DFT results

- wurtzite AlN alloyed with B at 8.33% of cation sites, with B filling contiguous (0001) planes in turn, stress-free, Al44B4N48 cell: HSE (remark: the same calculation in r2SCAN+rVV10 missed its lab check) kt^2 6.8 %
- gaseous MoCl6, name: molybdenum hexachloride: ωB97X-D3(BJ) distance from central Mo to ligand Cl 2.264 Å, θ_min(Cl–Mo–Cl) 90 °, maximum Cl-Mo-Cl angle 180 °
- amorphous indium-zinc oxide (1:1 In:Zn), O atom (bonded to 2 In and 2 Zn at 1.93 to 2.23 Å), defect-free, quenched sample 1: HSE06 on r2SCAN geometries (remark: such values missed their lab check; a learned potential made the glass) electric quadrupole coupling constant C_Q of the O-17 nucleus -1.19 MHz
- CH3O/Ru(0001) with 1.3 EtCp nm⁻² preadsorbed, 1.59 nm² cell: RPBE//rev-vdW-DF2 (remark: the same calculation in rev-vdW-DF2 missed its lab check on clean surfaces) energy of formation from CH4(g), H2O(g) and H2(g) 1.44 eV
- amorphous In-Ga-Zn oxide (In:Ga:Zn = 5:1:6), Zn atom (bonded to 4 O; 3.95 Å from the defect) at interstitial H (charge +1; as a hydroxyl; nearest metals Zn at 2.5 Å, In at 2.6 Å, In at 2.7 Å, In at 3.1 Å and Ga at 3.2 Å): r²SCAN (remark: such values missed their lab check; a learned potential made the glass; the sign means little, as η is near 1) ⁶⁷Zn C_Q 19.8 MHz, EFG tensor asymmetry 1
- o-HfO2 (Pca21) with 12.5 cation % Al filled layer by layer into adjacent cation planes stacked along [001] and compensating vacancies at 3.12% of the O positions, stress-free, Hf28Al4O62 cell: r²SCAN tr(ε^S)/3 (static, relative) 22.2, static dielectric constant along the long a axis at fixed strain 18.8, clamped static relative permittivity along b 24.4, polar-axis (c) static dielectric constant, strain-clamped 23.4
- MoSi2 in #139, freestanding 0.59 nm thick membrane with (101) surface orientation, made, 6 atomic layers, both faces Si-terminated and cut 0.99 Å above the next Mo layer, with 7.4 Cl atoms/nm² adsorbed in an ordered layer on the top face, 300 K, current along [1-1-1]: RPBE on rescaled r2SCAN geometries (remark: not checked against measurements; the adsorbed atoms are so close that they probably repel and overlap) G_ball/W (ΔEF = -0.2 eV) 2.27 G₀/nm, G_ball/W (ΔEF = -0.1 eV) 2.55 G₀/nm, G_ball/W (ΔEF = +0.1 eV) 2.63 G₀/nm, G_ball/W (ΔEF = +0.2 eV) 2.28 G₀/nm
- bare RuAl(110) surface, C atom (bonded to 3 H and O; C-O 1.40 Å) of intact adsorbed Ti(OMe)4, coverage 1.00 per nm²: PBEsol ΔSCF on r2SCAN+rVV10 geometries (remark: its lab check passed, but had no case like this) binding energy Eb of the carbon 1s level with respect to the Fermi energy after calibration to one experimental line 285.76 eV
- a-InGaZnO (In:Ga:Zn = 5:1:3), O atom (of a hydroxyl; neighbours Ga at 1.96 Å (which has 4 O), In at 2.27 Å (6 O), In at 2.30 Å (6 O); H at 1.001 Å; 1.0 Å from the defect) at interstitial H (charge +1; as a hydroxyl; nearest metals Zn at 2.4 Å, In at 2.6 Å, Ga at 2.6 Å, In at 2.8 Å and In at 3.1 Å): LAK with a full core hole on r2SCAN geometries (remark: such values missed their lab check; a learned potential made the glass) O K-edge absorption onset shift relative to the same atom without the defect 1.91 eV, E_centroid(with defect) − E_centroid(without defect) for the same atom's O K-edge absorption 1.27 eV
- monoclinic HfO2 in P21/c, C on O's site next to C on O's site, charge +2, at a 3-fold site of O, C1 symmetry, atom: one of the defect's two C, with 1 C and 3 Hf as neighbours: r²SCAN on-site IFC along the stiffest principal axis (rest of the lattice fixed) 82.6 eV/Å², middle eigenvalue of the on-site force-constant matrix with all other atoms held fixed 10.5 eV/Å², self-force constant along the softest principal axis with the rest of the lattice frozen 5.41 eV/Å²
- gaseous Te(OH)2: PBE0-D3(BJ) molecular dipole moment 0.61 D, HOMO energy, E_HOMO -6.22 eV, computed HOMO-LUMO energy gap 4.63 eV, ZPE correction to the electronic energy 72.4 kJ/mol, molar entropy under standard conditions of pressure, 298 K 294 J/(mol K), harmonic wavenumber of the most intense infrared absorption 3872 cm-1
- [Ba(OH)(H2O)7]⁺ = [Ba(OH)2(H2O)5] + H2O + H⁺ (aqueous): r2SCAN-D4/SMD//B3LYP-D4 with 12 explicit outer waters (remark: the same calculation in ωB97M-V/SMD missed its lab check; the method's mean absolute error on like measurements is 2.6 log units) −log Ka at 25 °C 13.1